Simulation summary

PBEsol predicts that SrLaZn2Si2 [P-3m1] (+1.5% biaxial strain in the (0001) plane) has an average DOS within approximately ±0.2 eV of the Fermi level of 0.425 states/eV per atom, a ΔE vs. the undeformed cell of 4.557 meV/atom and an avg. in-plane stress (+ = tension) of 2.234 GPa.
PBEsol gives Sc2SSe2 [C2/m] a computed E$_{g}$^dir of 1.277 eV.
r²SCAN gives ordered LaPtSi$_{0.5}$Ge$_{1.5}$ [Amm2] (uniaxial [001] strain of +3%) an average DOS within approximately ±0.2 eV of the Fermi level of 0.346 states/eV per atom and a σ (uniaxial, tension positive) of 3.148 GPa.
PET-OMat-S (machine-learned potential) gives Cu$_{2}$Pd$_{3}$Sr [P6/mmm] a stiffness matrix element C44 of 44.56 GPa, an isotropic Poisson ratio (VRH) of 0.300, a v$_{L}$ (polycrystal) of 4.316 km s⁻¹, a v$_{t}$ (polycrystal) of 2.305 km s⁻¹ and a θ$_{D}$ from the mean sound velocity of 293.0 K.